We ran r2SCAN on B substituting for Si near the interface between Si3N4 and Si(001) (3.8 Å into the Si from interface 1) (remark: one site in one model; shallow levels aren't counted) and found that its defect charge stable across the Si bandgap is -1 e.